Q: What does PBEsol ΔSCF on r2SCAN+rVV10 geometries give for an O atom (in HMoO3; bonded to Mo; accepting an H bond from O) of the adsorbed product of the step O-MoO2Cl* + H2O → O-MoO2(OH)* + HCl (earlier: MoO2Cl2 binds at O-H and loses Cl as HCl) on OH-terminated amorphous InGaZnO4 (6.9 OH nm⁻²) (adsorption density 0.86 nm⁻²) (remark: not checked against measurements; one small patch, and a learned potential made the glass; the surface is metastable, as it has a lower form; the product may have lower forms)?
A: The O 1s CLS vs. Mo-bonded O in gas-phase MoO2Cl2 is -2.43 eV.